DD-PBE0 on HSE06 geometries gives vanadium (V, which isn't a vacancy) on B's site in BN (F-43m) (charge -1, spin 3/2, about C3v symmetry, nucleus: B with 4 N at 1.51 to 1.59 Å, 2.6 Å from the atom with the most spin, mean of 6 alike) an isotropic ¹¹B hyperfine coupling constant of 5.20 MHz, a ¹¹B anisotropic hyperfine constant b (A∥ = a + 2b) of 1.05 MHz, an e²qQ/h for ¹¹B of -0.50 MHz and a Voronoi spin population of the atom of 0.018 electrons.